Calculated properties

Ge vacancy near the SiO2/strained Si0.5Ge0.5(001) interface (in-plane lattice parameter of Si), depth in Si0.5Ge0.5 = 9.0 Å relative to interface 2, first-shell neighbours 2×Ge, 2×Si
functional: DFT-HSE06
remark: one site in one model; shallow levels aren't counted; a nearby site is lower; a lower state of another sort isn't counted
stable charge state q at EF = EV (Si0.5Ge0.5): 0.00 e
stable defect charge state at EF = EC of Si0.5Ge0.5: -2 e